Calculated properties

Fe (110) [Im-3m] grown on AlInP2 (100) [P-4m2] [zincblende (110)]
functional: r2SCAN+rVV10
shortest distance across: 2.29 Å
interface dipole: 0.470 eV

Fm-3m Ag(111) on P63mc GaN(11-20)
functional: r2SCAN+rVV10
shortest distance across: 2.35 Å
interface dipole: 0.119 eV

MgPd (111) [Pm-3m] grown on Cu2MgSiSe4 (010) [Pmn21]
functional: r2SCAN+rVV10
shortest distance across: 2.53 Å
interface dipole: -0.202 eV

Ag (111) [Fm-3m] grown on Na2Te (111) [Fm-3m]
functional: r2SCAN+rVV10
shortest distance across: 2.95 Å
interface dipole: 1.97 eV

ThP (100) [Fm-3m] grown on ZnSe (110) [F-43m]
functional: r2SCAN+rVV10
shortest distance across: 2.55 Å
interface dipole: -1.27 eV

Ti2GaC (0001) [P63/mmc] grown on CdS (10-10) [P63mc]
functional: r2SCAN+rVV10
shortest distance across: 2.42 Å
interface dipole: -0.185 eV

NbN (100) [Fm-3m] grown on Pd2Si (10-10) [P-62m]
functional: r2SCAN+rVV10
shortest distance across: 2.17 Å
contact potential: -1.52 eV

YSi2 (10-10) [P6/mmm] grown on AlInAs2 (112) [P-4m2] [zincblende (110)], lattice match 2
functional: r2SCAN+rVV10
shortest distance across: 2.41 Å
interface dipole: 0.175 eV